Crystal  Space group  Case  Method  Remark  Result
bare (010) β-Ga₂O₃  -  O atom (bonded to H and C, and to Ga of the surface; donating an H bond to O) of intact adsorbed iPrOH, adsorption density 0.73 nm⁻²  PBEsol ΔSCF on r2SCAN+rVV10 geometries  its lab check passed, but had no case like this; the surface is metastable, as it has a lower form  core-level O 1s binding energy (from the vacuum level of the adsorbate-free surface, calibrated to one measured line) 538.64 eV; core-level O 1s binding-energy shift (relative to the substrate's own line) 2.22 eV
amorphous GaZnO_x (Ga/Zn = 1/1)  -  O atom (bonded to 2 Ga and 1 Zn; 2.49 Å from the defect) at interstitial H (charge -1; as H on metal; nearest metals Ga at 1.5 Å, Zn at 2.1 Å, Ga at 2.7 Å, Zn at 2.9 Å and Ga at 3.1 Å)  HSE06 on r2SCAN geometries  such values missed their lab check; a learned potential made the glass; usually not the lowest form at this charge  quadrupole coupling C_Q of ¹⁷O 5.31 MHz
amorphous In-Ga oxide (In:Ga = 1:5)  -  O atom (neighbours Ga at 1.84 Å (which has 4 O), Ga at 1.88 Å (4 O), In at 2.15 Å (4 O); 3.6 Å from the defect) at an O vacancy holding one H (charge -1; as H on metal; the missing O was bonded to 1 In and 2 Ga; nearest metals Ga at 1.4 Å, Ga at 1.6 Å, In at 2.4 Å, Ga at 2.8 Å and Ga at 3.4 Å)  LAK ΔSCF on r2SCAN geometries  not checked against measurements; a learned potential made the glass; metals trap two of the electrons, and in HSE06 such forms are almost never as stable as charge +1; without the cell's charged background, about 0.2 eV higher per unit of positive charge  core-level O 1s binding-energy shift (relative to its element's mean in the defect-free film) 0.16 eV
(100) face of ZnCl₂ in the δ phase  -  reaction ZnI* + Cl* → Zn vacancy + ZnClI(g) at a top Zn atom (originally bonded to 4 Cl), 1.82 nm² slab cell  HSE06-D3(BJ)//r2SCAN+rVV10  not checked against measurements  desorption energy of the etch product 2.69 eV
indium phosphide  No. 216  Ge on P's site at the In core of the 90° Shockley partial, Burgers vector 1/6⟨112⟩, line along ⟨110⟩, glide plane (111), core structure: glide set, with the double-period reconstruction, one defect per 16.7 Å of line  HSE06 on r2SCAN geometries  the same calculation in r2SCAN missed its lab check in Si; includes the potential of a charged line, which depends on the cell  binding energy to the dislocation (positive if they attract, Fermi level 64% of the way up the gap, charge +1 at the core and -1 in the bulk) 0.85 eV; binding energy to the dislocation (positive if they attract, charge -1) 0.33 eV
HZO  No. 7  (Y(Zr) + C(O)) complex, polar orthorhombic phase, Hf and Zr in alternate (001) planes, charge +2, spin 1/2, on the O site with 2 Hf and 2 Zr at a mean 2.19 Å, about C1 symmetry, nucleus: O with 1 Zr at 2.09 Å, 2 Hf at 2.11 to 2.29 Å and 1 Y at 2.35 Å, 2.77 Å from the atom with the most spin  r2SCAN on HSE06 geometries  -  quadrupole coupling eQVzz/h of ¹⁷O -1.35 MHz; net spin on the atom (in its Voronoi cell) 0.035 electrons
Ca/Hf co-substituted AlN in the layered hexagonal phase, kept flat, with cation-site fractions of 8.33% and 8.33%, respectively  -  lattice-matched in plane to wurtzite (0001), biaxially strained by +2%, one SQS supercell (Al₄₀Ca₄Hf₄N₄₈)  PBEsol  not checked against measurements  energy relative to the wurtzite film 197.4 meV per formula unit
uncovered (111) face of CoSi₂ with a terminal silicon–cobalt–silicon trilayer  -  surface Co atom (bonded to 7 Si, and to Br of the adsorbate; 0.5 Å below the adsorbate-free surface's top heavy atom; one of 2 alike) beside reacted SiBr4 (split into Br2Si (on Co and Si) and 2 × Br (on Co and Si)), adsorption density 0.91 nm⁻²  RPBE ΔSCF on r2SCAN+rVV10 geometries  its lab check passed, but had no case like this; its calibration, in a metal, may not carry over; other products may be lower  core-level Co 2p3/2 binding energy (from the Fermi level, calibrated to one measured line) 778.34 eV
β-ZrF₄(100) with one ZrF₄ adunit  -  ligand transfer F* + TiCl4 → Cl* + TiFCl3, which hands Cl to the added Zr atom (originally bonded to 6 F; already with 2 Cl in place of as many F), 1.54 nm² slab cell  r2SCAN+rVV10  not checked against measurements  adsorption energy before reaction (negative if bound) -0.93 eV; reaction energy (from the separated reactants to the adsorbed products, before desorption) -0.33 eV
gaseous Mo(acac)3  -  name: tris(acetylacetonato)molybdenum  B2GP-PLYP-D3(BJ)//ωB97X-D3(BJ)  not checked against measurements; this method's vertical and adiabatic electronic energies are in an impossible order, so at least one is poor  vertical electron affinity 0.48 eV; adiabatic electron affinity 0.32 eV
H loss from cyclo[C(CHC)CHCHCHCH]* to the surface, giving cyclo[C(CC)CHCHCHCH]* + H*, on Al/Ru-terminated RuAl(110)  -  -  harmonic transition-state theory on optB88-vdW//rev-vdW-DF2  the same calculation in rev-vdW-DF2 missed its lab check on barriers  log10 of the forward rate constant in s⁻¹ (200 °C) 5.7; log10 of the forward rate constant in s⁻¹ (300 °C) 7.0; log10 of the forward rate constant in s⁻¹ (400 °C) 7.9; log10 of the backward rate constant in s⁻¹ (300 °C, per site at unit coverages) 7.4
excess Hf atom in non-crystalline Ti₃₈B₂₅N₃₇  -  geometry-optimized from the largest cavities, site average  r²SCAN  this method missed its lab check; a learned potential made the glass; some hops don't start from their lowest state; single hops understate the barrier to diffusion  barrier of the easiest single hop 1.90 eV; solution energy at the easiest hop's saddle (against bulk Hf) 0.63 eV